Calculated properties

We ran DFT (LDA) on CsIn₃K (space group No. 139) (remark: doubtful: it includes the strain energy of another functional's geometry) and found that its formation energy is -0.2 eV per atom.
When RhRu₅ (space group No. 12) is calculated with DFT-HSE06 (remark: doubtful: it includes the strain energy of another functional's geometry), the formation energy is 0.0 eV per atom.
We ran DFT-PBEsol on BeNa₂Se₄Sn (space group No. 121) and found that its formation energy is -0.7 eV per atom.
We ran DFT-PBEsol on CoFeNi₅Pt (space group No. 71) and found that its formation energy is 0.0 eV per atom.
When Fe4Pt5Pd (space group P4/mmm) is calculated with vdW-DF-cx (remark: doubtful: it includes the strain energy of another functional's geometry), the formation energy is -0.2 eV per atom.
We ran DFT-r2SCAN on Ni₂ScZn (space group No. 123) and found that its formation energy is -0.4 eV per atom.
When IrPt3 (space group P4/nmm) is calculated with DFT-HSE06 (remark: doubtful: it includes the strain energy of another functional's geometry), the formation energy is 0.0 eV per atom.
We ran vdW-DF-cx on ZrV2O7 (space group Pa-3) (remark: doubtful: it includes the strain energy of another functional's geometry) and found that its formation energy is -2.8 eV per atom.
When Au₅Cu₄Ga₂ (space group No. 12) is calculated with DFT-PBEsol, the formation energy is -0.1 eV per atom.
When TiAlO3 (space group Pnma) is calculated with SCAN (remark: doubtful: it includes the strain energy of another functional's geometry), the formation energy is -3.2 eV per atom.
When Al₂Ga₂N₃P (space group No. 6) is calculated with DFT-r2SCAN, the formation energy is -0.8 eV per atom.
We ran DFT-r2SCAN on Y2ScGe2 (space group P4/mbm) and found that its formation energy is -0.9 eV per atom.